First-principles data

Within DFT-LDA, Bi2Ge2O7 (C2/m) is found to have a calculated largest energy gap near the Fermi level of 1.822 eV and a calculated ε(lowest unoccupied) − ε(highest occupied) of 1.822 eV.